Computed values

At the r2SCAN+rVV10 with HSE06 band edges level, Cr at an interstitial site (Cr_i) in galena (PbS) (remark: a lower state may be missing; this method missed its lab check on levels) shows a ZPL of the conduction-band-to-defect transition (initial charge state +2) of 0.48 eV, a relaxation energy E_rel (electron capture, initial charge +2) of 0.33 eV, an avg. phonon energy (e⁻ capture at q = +2) of 22 meV, a lower limit on the Huang–Rhys factor for electron capture by a center of charge +2 of 15.4 and a classical NMP barrier (e⁻ capture, initial charge state +2) of 0.02 eV.
At the DFT-HSE06 level, Tc replacing Hf in baddeleyite-type HfO2 (charge +2, spin 1/2, about C1 symmetry, nucleus: Hf with 7 O at 2.02 to 2.27 Å, 3.32 Å from the atom with the most spin) shows a net unpaired spin inside the atomic Voronoi polyhedron of 0.001 electrons.
According to PBEsol on rescaled r2SCAN geometries, a free-standing 0.83 nm thick (101) film of Al3Zr (space group I4/mmm) (D023 structure, 17 atomic layers, both faces Al-terminated and cut 0.49 Å above the next Al layer, 300 K, current along [010]) (remark: not checked against measurements) has a width-normalized ballistic conductance of 4.19 G₀/nm, a ballistic conductance per unit cross-sectional area of 0.393 ×10¹⁵ S/m², a per-area ballistic conductance ratio (G/A)/(G/A)_bulk of 0.891 and a σ/σ_bulk (same constant τ) of 0.413.
At the HSE06 on r2SCAN+rVV10 geometries level, perovskite BaZrO3 with 4 Sn for Zr in 8 formula units (one quasi-random cell, stress-free) (remark: not checked against measurements) shows a relative energy ΔE referenced to 0.5 perovskite BaZrO3 and 0.5 perovskite BaSnO3 of -62.9 meV per formula unit.
According to binary-encounter-Bethe (BEB) theory on G0W0 levels//ωB97X-D3(BJ), gaseous BF3(py) (name: trifluoro(pyridine)boron) (remark: not checked against measurements) has a 12 eV total electron ionisation (EI) cross-section of 0.125 Å², a 15 eV total electron ionisation (EI) cross-section of 0.969 Å², a 20 eV total electron ionisation (EI) cross-section of 3.86 Å², a 30 eV total electron ionisation (EI) cross-section of 9.28 Å², a 50 eV total electron ionisation (EI) cross-section of 14.7 Å² and a 70 eV total electron ionisation (EI) cross-section of 16.5 Å².
At the DD-r2SCAN level, a Sr substitutional on Al (SrAl) in AlN (spin state with total moment 3 μB for defect charge +2 and 2 μB for defect charge +1, metastable form of the defect at charge +1) (remark: the spin is unsure; such barriers missed their lab check, and real ones can be far lower) shows a classical activation energy for hole capture at charge +1, from the CC diagram of 0.00 eV and an activation barrier for capture of a hole at charge +1, Marcus model of 0.00 eV.
At the r2SCAN-D4/SMD//B3LYP-D4 level, the aqueous cleavage of the Ge-Si bond of GeH(OH)2-SiH3 (a cluster model of SiGe) by F⁻ with NH4⁺ (3 further explicit waters, etchant at 1 mol/L, its parts already together, associative path) (remark: this method missed its lab check) shows a Gibbs free energy of the product complex relative to the separated reactants at 25 °C of 14.6 kJ mol⁻¹.
According to harmonic transition-state theory on optB88-vdW//rev-vdW-DF2, the TiI4* → TiI3* + I* step on Al-terminated Al3Ti(110) at a CH3CH(CH2)CH3 precoverage of 3.6 nm⁻² (surface cell area 1.4 nm²) (remark: the same calculation in rev-vdW-DF2 missed its lab check on clean surfaces' barriers; any barrier to entering the layer is left out; may be too fast, as any rise to the separated fragments isn't counted) has a log10 of the reactive sticking coefficient at 300 °C, neglecting site blocking by the layer of -4.2.
According to DFT-HSE06, the Cd-Si pair (CdGa–SiGa) in GaN (charge +1, spin 1/2, about C1 symmetry, nucleus: Cd with 4 N at 2.13 to 2.27 Å, part of the defect, 2.27 Å from the atom with the most spin) (remark: the isotropic part lacks core polarization) has a ¹¹¹Cd principal hyperfine coupling of smallest magnitude of 354 MHz, an intermediate-magnitude principal value of the ¹¹¹Cd hyperfine tensor of 495 MHz and a cadmium-111 principal hyperfine constant largest in magnitude of 504 MHz.
At the DFT-r2SCAN level, Pd at an interstitial site (Pd_i) in luzonite-type Ga0.75Al0.25As (alloy with ordered site occupancies) (remark: the spin is unsure; a lower state may be missing) shows a no. of unpaired electrons for defect charge +1 of 1, a no. of unpaired electrons for defect charge 0 of 0.0 and a Pd site-projected magnetic moment inside the PAW augmentation sphere, defect charge +1 of 0.36 Bohr magnetons.
At the DFT-r2SCAN level, an O atom (bonded to 2 Ga and 2 Zn; 3.24 Å from the defect) at an O vacancy holding two H (charge +2; as one H on metal and a hydroxyl; the missing O was bonded to 2 Ga and 1 Zn; nearest metals Ga at 1.8 Å, Zn at 2.2 Å, Ga at 2.9 Å, Zn at 3.1 Å and Ga at 3.2 Å) in non-crystalline Ga-Zn oxide of metal composition Ga:Zn = 1:1 (remark: such values missed their lab check; a learned potential made the glass; the sign means little, as η is near 1) shows an electric quadrupole coupling constant C_Q of the O-17 nucleus of 3.93 MHz and an electric-field-gradient (EFG) asymmetry η of 0.96.
According to DFT-PBEsol, the band of the bend of OH bonded to two Al (the highest in wavenumber of 4 such; one mode per cell) at the reacting site after the step O-SiMe3* + ZnEt2 → O-ZnEt* + SiMe3Et (earlier: SiMe3(NMe2) binds at O-H and loses NMe2 as HNMe2) on hydroxylated α-Al2O3(0001) with a bridging OH density of 15.3 nm⁻² (cell area 1.4 nm²) (remark: not checked against measurements; another conformer than in r2SCAN+rVV10; the product may have lower forms; rough, from few k-points) has an I_IR per cell (in-plane, x + y) of 22 km/mol.
At the r2SCAN+rVV10 on rescaled rev-vdW-DF2 geometries level, inward migration of nitrogen at the Al/Rh-terminated (110) surface of RhAl (N areal density 1.3 nm⁻², from the energetically preferred site in the top 2.15 Å to that 2.15–4.3 Å below the surface) (remark: not checked against measurements; not the effective barrier, as the route passes a lower minimum that would trap the atom) shows an energy of the saddle point relative to the starting site, without zero-point energy of 1.33 eV.
At the RPBE//rev-vdW-DF2 level, the surface reaction H2O(ads) + I(ads) → HI(ads) + OH(ads) on Mo(321) bearing 6.3 preadsorbed I per nm² (surface cell area 1.11 nm²) shows a reaction barrier referenced to the separately adsorbed reactants of 1.57 eV and a transition-state energy relative to that on the clean surface, both referenced to the gas phase of 1.90 eV.
At the r2SCAN on r2SCAN+rVV10 geometries level, reacted SiMe2(NMe2)2 (split into C4H10NSi (on Ti), 2 × H (on Ti) and C2H6N (on Ti)) on clean (0001) surface of titanium (surface concentration Γ = 0.84 nm⁻²) (remark: other products may be lower) shows a work function Φ of the adsorbate/substrate system of 3.32 eV.
According to rev-vdW-DF2, EtCp adsorbed on Ni/Si-terminated NiSi(111) precovered with 1.9 (EtCp) per nm² (1.54 nm² cell) (remark: this method missed its lab check on clean surfaces; the clean surface's cell may differ in width) has a coverage-induced change in adsorption energy from the clean surface (positive if weaker) of 0.17 eV.